Calculated properties

When Co-doped polar orthorhombic ZrO2 (Pca2₁) with Co on 6.25% of cation sites and charge-compensating vacancies on 3.12% of O sites (no applied stress, one SQS realization with cell contents Zr30Co2O62) is calculated with r²SCAN+rVV10, the mean qB(Co) is 1.36 e, the mean qB(Zr) is 2.68 e and the mean qB(O) is -1.34 e. We ran ωB97X-D3(BJ) on gaseous Ru(CO)(PF3)⁻ (doublet, anion of: carbonyl(trifluorophosphine)ruthenium) and found that its internuclear separation R(Ru–C) is 1.844 Å, its internuclear separation R(Ru–P) is 2.094 Å and its angle C-Ru-P is 116 degrees. When the reaction Ru(EtCp)2 → C14H17Ru* + H* (by C-H scission; Ru(EtCp)2 = bis(ethylcyclopentadienyl)ruthenium) at a full inhibitor layer of benzaldehyde (bound by benzaldehyde → C7H5O* + ½ H2; 2.5 per nm²) on bare Ru(0001) (1.57 nm² cell, gas at 10 Pa) is calculated with transition-state theory on rev-vdW-DF2//r²SCAN+rVV10 (remark: not checked against measurements; assumes that the H is carried off; the inhibitors move aside, over an unknown barrier; with estimated vibrations), the log10 of net reaction events per site per second at 150 °C, disregarding competing reactions is -13.6, the log10 of net reaction events per site per second at 250 °C, disregarding competing reactions is -11.3 and the log10 of net reaction events per site per second at 350 °C, disregarding competing reactions is -9.7. We ran HSE06 on BaPtCd2 (Cmcm) (r2SCAN structure, axes a < c < b) and found that its ballistic-limit conductance per cross-sectional area, current crossing the (001) plane is 0.401 ×10¹⁵ S/m², its ballistic-limit conductance per cross-sectional area, current crossing the (100) plane is 0.450 ×10¹⁵ S/m², its ballistic-limit conductance per cross-sectional area, current crossing the (010) plane is 0.272 ×10¹⁵ S/m², its ballistic-limit conductance per cross-sectional area, current crossing the (110) plane is 0.437 ×10¹⁵ S/m², its ballistic-limit conductance per cross-sectional area, current crossing the (101) plane is 0.447 ×10¹⁵ S/m² and its ballistic-limit conductance per cross-sectional area, current crossing the (011) plane is 0.381 ×10¹⁵ S/m². We ran GGA-PBEsol on the (112) surface of NiSi2 (fluorite structure, unreconstructed, terrace ending in a whole Si-Ni-Si layer, vicinal to (111), second lowest-energy edge termination in PBEsol at midway chemical potentials, whose least coordinated atom is Si with 5 neighbours, with 1 more Si atom per period than the crystal and its terraces would have) (remark: not checked against measurements) and found that its E_vac − EF is 4.70 eV. We ran PBEsol + Boltzmann transport with a constant mean free path on Ta2Co (I4/mcm) (r2SCAN-optimized geometry) (remark: the same calculation in r2SCAN missed its lab check) and found that its Hall carrier density at 295 K from the absolute value of the average Hall coefficient is 10.8 ×10²² cm⁻³ and its μH(295 K) per nm of mean free path is 0.467 cm2/V·s. When the H-graphene system (single atom, defect-free sheet, no substrate) (transition-state structure for through-plane transport) is calculated with r²SCAN+rVV10, the distance from the midplane of the sheet is 0.00 Å, the Bader charge on H is 0.53 e, the magnetic moment in the PAW sphere of H is 0.00 μB, the distance from the guest H to the nearest C atom in the sheet is 1.21 Å, the maximum atomic displacement in the sheet is 0.05 Å and the energy penalty for distortion of the host sheet is 0.30 eV. When the reaction Nb(N(CH3)2)5* + H* → Nb(N(CH3)2)4* + HN(CH3)2* on Si-terminated NbSi2(10-12) is calculated with r²SCAN+rVV10//rev-vdW-DF2 (remark: this method puts whole depositions too far uphill), the ΔrE for separately adsorbed species is -2.06 eV.